DFT-PBEsol gives InZn$_{2}$PN$_{4}$ (space group Pmn2$_{1}$) a modulus of rigidity (Hill average) of 85.34 GPa, an aggregate Young's modulus Y (VRH) of 220.5 GPa, a Poisson's ratio from the Hill-averaged bulk and shear moduli of 0.292, a v$_{L}$ (polycrystal) of 6.943 km s⁻¹, a transverse acoustic velocity v$_{T}$ in polycrystalline form of 3.763 km s⁻¹ and a Θ$_{D}$ (elastic) of 554.6 K.
PET-OMAD-S (machine-learned potential) predicts that ZnMoZrHf (space group F$\bar{4}$3m) has a modulus of rigidity (Hill average) of 43.65 GPa, an aggregate Young's modulus Y (VRH) of 118.5 GPa, a c$_{11}$ of 174.7 GPa, a c$_{12}$ of 119.7 GPa, a c$_{44}$ of 59.54 GPa and a Poisson's ratio from the Hill-averaged bulk and shear moduli of 0.357.